DFT results

Mg2Cd2Zn2Se5S [#5] by SevenNet-0 (machine-learned potential) => atomic volume 26.1 Å³/atom
NaIBr2 [P63/mmc] by r2SCAN meta-GGA => atomic volume 37.2 Å³/atom
HfTi2SiC4 [P3m1] by GLLB-SC => calculated band gap 1.60 eV
L12 NbRh3, +3% biaxial strain in the (110) plane by r2SCAN+rVV10 => density of states within about 0.2 eV of the Fermi energy 0.572 states/eV per atom, Fermi-surface average of v_F 5.132 10⁵ m/s